Formula & Space group & Case & Method & Calculated E_g [eV] \\
\hline
Zn2Al3 intermetallic & C2/m, monoclinic & +2% biaxial (100) strain at constant perpendicular cell length & DFT-PBE & 0.0 \\